* monoclinic Al2Cu2Se3S (space group C2): r2SCAN meta-GGA ΔEf -0.80 eV/atom
* orthorhombic Lu2BaO4 (space group Pnma): r2SCAN+rVV10 ΔEf -3.65 eV/atom
* Sr3Ni2O5 (space group Immm): r2SCAN meta-GGA ΔEf -2.25 eV/atom
* ω-zirconium: r2SCAN meta-GGA ΔEf 0.00 eV/atom
* cubic SnRu (space group P2_13): r2SCAN meta-GGA ΔEf -0.04 eV/atom
* orthorhombic Rh5Ca2B4 (space group Fmmm): r2SCAN meta-GGA ΔEf -0.69 eV/atom
* NdNi2Bi2 (space group P4/nmm): r2SCAN meta-GGA ΔEf -0.35 eV/atom
* tetragonal CuSmP2 (space group I4/mmm): r2SCAN meta-GGA ΔEf -0.97 eV/atom
* trigonal barium metatantalate (BaTa2O6) (space group P-31m): HSEsol ΔEf -3.18 eV/atom
* monoclinic Al2MgCaBa2F14 (space group C2/c): r2SCAN meta-GGA ΔEf -4.07 eV/atom
* MgSnO3 (space group Pm-3m): r2SCAN meta-GGA ΔEf -1.66 eV/atom
* VRe2O9 (space group Cmc21): r2SCAN+rVV10 ΔEf -1.93 eV/atom
* CuMg2InS4 (space group I-42m): r2SCAN+rVV10 ΔEf -1.12 eV/atom
* Al5Sb3Te3 (space group Pmm2): r2SCAN meta-GGA ΔEf -0.39 eV/atom
* tetragonal MgAg2GeS4 (space group I-4): r2SCAN+rVV10 ΔEf -0.64 eV/atom
* Nd5SbTe4 (space group I4/m): r2SCAN+rVV10 ΔEf -1.67 eV/atom
* omeiite (OsAs2) (space group Pnnm): HSE06 hybrid DFT ΔEf -0.37 eV/atom
* orthorhombic potassium cuprate(III) (KCuO2) (space group Cmcm): r2SCAN meta-GGA ΔEf -1.16 eV/atom
* rhombohedral Bi8S3 (space group R-3m): r2SCAN+rVV10 ΔEf -0.17 eV/atom
* orthorhombic RuV2B2 (space group Cmmm): r2SCAN meta-GGA ΔEf -0.72 eV/atom
* CuCdAlTe3 (space group I-42d): r2SCAN meta-GGA ΔEf -0.46 eV/atom
* YHf3N4 (space group R-3m): r2SCAN meta-GGA ΔEf -1.92 eV/atom
* monoclinic Ga2CoMg (space group P2_1/c): DFT (PBEsol) ΔEf -0.31 eV/atom
* Fe6AlGe (space group P4/mmm): r2SCAN meta-GGA ΔEf -0.13 eV/atom